Calculated properties

Calculations on SnWO5 in I4mm with LDA yield a mean electron effective mass of 1.33 electron masses.
With GLLB-SC, we obtain for MgO2Zn in No. 6 (+0.75% shear, axes [001] and [010]) a mean electron effective mass of 0.34 electron masses.
Calculations on MgSe8Y4Zn in No. 216 with GLLB-SC yield a mean electron effective mass of 0.27 electron masses.
With GGA-PBE, we obtain for Pb4SSeTe2 in No. 25 (remark: doubtful) a mean electron effective mass of 0.16 electron masses.